{"compound": "the reaction cyclo[CH(O)CH2CH2CHCHCH]* + O* → cyclo[CCH(O)CH2CH2CHCH]* + OH* on Ru(10-11)", "method": "RPBE//rev-vdW-DF2", "remark": "not checked against measurements", "ΔE_rxn (species adsorbed separately) [eV]": 0.53}
{"compound": "amorphous SiO2 with 4.1 OH/nm²", "system": "reaction [C2F3O2]* + Mo(CO)6 → [C2F3O2]Mo(CO)5* + CO at a full inhibitor layer of CF3COOH (bound by CF3COOH + OH* → C2O2F3* + H2O; 3.4 per nm²), less one molecule per cell,, surface cell area 1.45 nm²", "method": "ωB97M-V//r²SCAN+rVV10", "remark": "not checked against measurements; one patch of a glass that a learned potential made; the slab has a lower form", "final-state energy with products adsorbed, relative to reactants at infinite separation [eV]": 0.47}
{"compound": "Mo(110) surface reaction step MoO2Cl2(s) + AlH2(s) → AlH2Cl(s) + MoO2Cl(s), with (s) denoting an adsorbed surface species", "method": "r²SCAN+rVV10//rev-vdW-DF2", "remark": "this method puts whole depositions too far uphill", "ΔE_rxn (species adsorbed separately) [eV]": -0.22}
{"compound": "decomposition of the WF adsorbate to W and F adatoms on tungsten (110)", "method": "optB88-vdW//rev-vdW-DF2", "remark": "this method puts whole depositions too far uphill", "ΔE_rxn (species adsorbed separately) [eV]": 0.61}
{"compound": "elementary step CF2C(O)O* + * → CFC(O)O* + F* on Rh(211)", "method": "optB88-vdW//rev-vdW-DF2", "remark": "not checked against measurements", "ΔE_rxn (species adsorbed separately) [eV]": -0.60}
{"compound": "the reaction SiH2Cl2* → SiH2Cl* + Cl* on Si-terminated Mo3Si(110)", "method": "rev-vdW-DF2", "remark": "not checked against measurements", "ΔE_rxn (species adsorbed separately) [eV]": 0.11}
{"compound": "hydroxylated HfO2 (monoclinic) (-111), 2.3 terminal + 2.3 bridging OH/nm^2", "system": "reaction O-H* + O-Hf(OH)3* → (O)2Hf(OH)2* + H2O (condensation; following O-H* + HfCl4 → O-HfCl3* + HCl and then O-HfCl3* + H2O → O-HfCl2(OH)* + HCl and then O-HfCl2(OH)* + H2O → O-HfCl(OH)2* + HCl and then O-HfCl(OH)2* + H2O → O-Hf(OH)3* + HCl; the grafted Hf is bonded to two O and one OH of the surface), 1.31 nm² supercell", "method": "HSE06-D3(BJ)//r²SCAN+rVV10", "remark": "not checked against measurements", "reaction energy including product desorption [eV]": 1.93, "energy change of reaction up to the adsorbed products [eV]": 0.78, "ΔE_des of the gaseous product [eV]": 1.15}
{"compound": "bare C54-TiSi2(001)", "system": "reaction HfCl4 → HfCl4* (between the inhibitors) at a full inhibitor layer of (dimethylamino)trimethylsilane (bound by SiMe3(NMe2) → SiC3H9* + C2H6N*; 1.3 per nm²), 1.57 nm² cell", "method": "rev-vdW-DF2//r²SCAN+rVV10", "remark": "not checked against measurements; the inhibitors move aside, over an unknown barrier; the slab has a lower form", "final-state energy with products adsorbed, relative to reactants at infinite separation [eV]": -2.06}
{"compound": "Cl/Si(100)-(2×1) with Cl-Si-Si-Cl dimers", "system": "etch step (*Si)2SnCl2 → the surface without it + SnCl2(g) (SnCl2 leaving; once the site has reacted with 1 Cl2; Sn in place of the reacting Si atom), cell area 1.18 nm²", "method": "RPBE//r²SCAN+rVV10", "remark": "r2SCAN+rVV10 missed its lab check on desorption; includes the strain of a crowded layer", "energy change on reaction to the separated products [eV]": -1.07}
{"compound": "reaction TiCpNCl* → TiCpCl* + N* on N/Ti-terminated TiN(100)", "method": "RPBE//rev-vdW-DF2", "remark": "this method puts whole depositions too far uphill", "ΔE_rxn (species adsorbed separately) [eV]": 2.47}
{"compound": "the reaction Si(CH3)3(N(C(CH3)(NCH3))(CH3))* → Si(CH3)2(N(C(CH3)(NCH3))(CH3))* + CH3* on Ir(111)", "method": "r²SCAN+rVV10//rev-vdW-DF2", "remark": "not checked against measurements", "ΔE_rxn (species adsorbed separately) [eV]": -1.21}